{"compound": "tetragonal gold indium selenide (AuInSe2)", "space_group": "P-421m", "method": "r2SCAN+rVV10", "average Bader charge of Au [e]": -0.07, "average Bader charge of In [e]": 1.13, "average Bader charge of Se [e]": -0.53}
{"compound": "orthorhombic Ba-Ca-Ag compound BaCaAg3", "space_group": "Cmcm", "method": "r2SCAN", "average Bader charge of Ba [e]": 1.26, "average Bader charge of Ca [e]": 1.36, "average Bader charge of Ag [e]": -0.87}
{"compound": "monoclinic Sr-Mg-Au compound SrMg11Au", "space_group": "C2/m", "method": "r2SCAN", "average Bader charge of Sr [e]": 1.26, "average Bader charge of Au [e]": -5.16}
{"compound": "monoclinic WAs2O8", "space_group": "C2/m", "method": "r2SCAN+rVV10", "average Bader charge of W [e]": 3.17, "average Bader charge of As [e]": 2.91, "average Bader charge of O [e]": -1.12}
{"compound": "monoclinic Sc6SbSe2S3", "space_group": "C2/m", "method": "r2SCAN", "average Bader charge of Sc [e]": 1.60, "average Bader charge of Sb [e]": -1.58, "average Bader charge of Se [e]": -1.44, "average Bader charge of S [e]": -1.71}
{"compound": "tetragonal Ta-Fe-Rh compound Ta4FeRh", "space_group": "P4/mcc", "method": "r2SCAN", "average Bader charge of Ta [e]": 0.69, "average Bader charge of Fe [e]": -1.28, "average Bader charge of Rh [e]": -1.50}
{"compound": "trigonal AgGaP2Se6", "space_group": "P-31c", "method": "r2SCAN+rVV10", "average Bader charge of Ag [e]": 0.38, "average Bader charge of Ga [e]": 1.10, "average Bader charge of P [e]": 0.39, "average Bader charge of Se [e]": -0.38}
{"compound": "hexagonal Hf2CTe", "space_group": "P63/mmc", "method": "r2SCAN", "average Bader charge of Hf [e]": 1.72, "average Bader charge of C [e]": -2.28, "average Bader charge of Te [e]": -1.17}
{"compound": "orthorhombic Ti3GeO", "space_group": "Cmcm", "method": "r2SCAN", "average Bader charge of Ti [e]": 1.13, "average Bader charge of Ge [e]": -1.90, "average Bader charge of O [e]": -1.49}
{"compound": "monoclinic C17H18O3", "space_group": "Cc", "method": "r2SCAN+rVV10", "average Bader charge of C [e]": 0.12, "average Bader charge of H [e]": 0.08, "average Bader charge of O [e]": -1.14}
{"compound": "trigonal Nb-V-W compound Nb2V4W3", "space_group": "P-3m1", "method": "r2SCAN", "average Bader charge of Nb [e]": 0.35, "average Bader charge of V [e]": 0.56, "average Bader charge of W [e]": -0.97}
{"compound": "triclinic lithium protactinium oxide (LiPa9O20)", "space_group": "P-1", "method": "r2SCAN", "average Bader charge of Li [e]": 0.94, "average Bader charge of Pa [e]": 2.80, "average Bader charge of O [e]": -1.31}
{"compound": "tetragonal Y-Au-Sn compound Y2Au2Sn", "space_group": "P4/mbm", "method": "r2SCAN", "average Bader charge of Y [e]": 1.77, "average Bader charge of Au [e]": -1.52, "average Bader charge of Sn [e]": -0.49}
{"compound": "Fe3Co4Al", "space_group": "P4/mmm", "method": "r2SCAN", "average Bader charge of Fe [e]": 0.26, "average Bader charge of Co [e]": -0.66, "average Bader charge of Al [e]": 1.85}
{"compound": "cubic magnesium cadmium telluride (MgCd3Te4)", "space_group": "P-43m", "method": "r2SCAN+rVV10", "average Bader charge of Mg [e]": 1.60, "average Bader charge of Cd [e]": 0.61, "average Bader charge of Te [e]": -0.86}
{"compound": "tetragonal ruthenium indium silicide (Ru2InSi)", "space_group": "P4/mmm", "method": "r2SCAN", "average Bader charge of Ru [e]": -0.69, "average Bader charge of In [e]": 0.54, "average Bader charge of Si [e]": 0.83}
{"compound": "α-B", "space_group": "R-3m", "method": "r2SCAN", "average Bader charge of B [e]": 0.00}
{"compound": "monoclinic Ag-In-Ga compound Ag8In2Ga", "space_group": "C2/m", "method": "r2SCAN", "average Bader charge of Ag [e]": -0.12, "average Bader charge of In [e]": 0.36, "average Bader charge of Ga [e]": 0.24}
{"compound": "monoclinic Pd-Cu-Bi compound Pd4CuBi", "space_group": "C2/m", "method": "r2SCAN", "average Bader charge of Pd [e]": -0.22, "average Bader charge of Cu [e]": 0.24, "average Bader charge of Bi [e]": 0.64}
{"compound": "orthorhombic rubidium sodium lithium iodide (RbNa2LiI4)", "space_group": "Cmcm", "method": "r2SCAN+rVV10", "average Bader charge of Rb [e]": 0.83, "average Bader charge of Na [e]": 0.87, "average Bader charge of Li [e]": 0.89, "average Bader charge of I [e]": -0.86}
{"compound": "tetragonal ytterbium gold silicide (YbAu2Si2)", "space_group": "I4/mmm", "method": "r2SCAN", "average Bader charge of Yb [e]": 1.51, "average Bader charge of Au [e]": -0.91, "average Bader charge of Si [e]": 0.16}
{"compound": "tetragonal Ni-Ir-Zn compound NiIrZn2", "space_group": "P4/mmm", "method": "r2SCAN", "average Bader charge of Ni [e]": -0.06, "average Bader charge of Ir [e]": -0.85, "average Bader charge of Zn [e]": 0.45}
{"compound": "monoclinic Fr2SiS4", "space_group": "C2/m", "method": "r2SCAN+rVV10", "average Bader charge of Fr [e]": 0.84, "average Bader charge of Si [e]": 2.68, "average Bader charge of S [e]": -1.09}
{"compound": "orthorhombic Ta-Nb-Ir compound TaNb12Ir3", "space_group": "Pmmm", "method": "r2SCAN", "average Bader charge of Ta [e]": -0.51, "average Bader charge of Nb [e]": 0.60, "average Bader charge of Ir [e]": -2.25}